First-principles data

| Formula | Space group | Case | Method | Lattice parameter a [Å] | Lattice constant b [Å] | Unit cell dimension c [Å] | Theoretical density [g cm⁻³] | Average distance from each atom to its closest neighbor [Å] | d$_{min}$(Ni–first shell) [Å] |
|---|---|---|---|---|---|---|---|---|---|
| Fe$_{3}$CoNi$_{8}$ | P2/m, #10 | biaxially strained by -1.5% in the (010) plane | DFT (LDA) | 4.807 | 3.493 | 7.577 | 9.547 | 2.398 | 2.391 |